First-principles data

cubic Sc2O3 in Ia-3, W on Sc's site, on the 8a site with 6 O neighbours at a mean 2.12 Å / DFT-r2SCAN (remark: the spin is unsure) / m_loc(W), q = -2, PAW-sphere projection: 1.09 Bohr magnetons
Re_2 on θ-TaN(0001) terminated by 1 ML NH at the next N sites, unreacted on the surface / RPBE (remark: the same calculation in r2SCAN+rVV10 missed its lab check; rests on an intact structure that is metastable against reacting with the surface; an idealized termination; the flat form isn't level) / ΔE(upright or heaped − flat-lying): -1.50 eV
ferroelectric Pca2_1 Hf0.5Zr0.5O2(001) film sandwiched between Ta-terminated TaN(111) electrodes under short-circuit conditions, 8 cation planes thick, ordered alloy, rock-salt TaN strained to fit the film, abrupt single-domain model, polarization counted from cubic fluorite, with 1/2 O removed and 1/2 F added for each outermost cation at its top interface, polarized toward the top interface / TASK on r²SCAN+rVV10 geometries (remark: the same calculation in HSE06 missed its lab check; an electrode reconstructed) / electron injection barrier at the electrode from which the polarization points away: 1.10 eV / conduction-band offset from the electrode Fermi level (P toward the interface): 1.92 eV / EF − EV at the interface that the polarisation points away from: 4.25 eV / p-type Schottky barrier with polarisation pointing towards the interface: 3.43 eV
hydroxylated m-HfO2(-111) (2.3 terminal OH and 2.3 μ-OH per nm²), band of the O-H stretch of OH bonded to Hf (one mode per cell) at the reacting site before the step O-H* + O-Hf(OH)3* → (O)2Hf(OH)2* + H2O (earlier: HfCl4 binds at O-H and loses Cl as HCl, then H2O replaces the grafted group's Cl with OH, releasing HCl (three times)), cell area 1.3 nm² / r²SCAN+rVV10 (remark: such values missed their lab check in r2SCAN+rVV10) / harmonic vibrational frequency: 3948 cm⁻¹ / Morse-corrected vibrational frequency: 3762 cm⁻¹ / ω_harm (D in place of H): 2880 cm⁻¹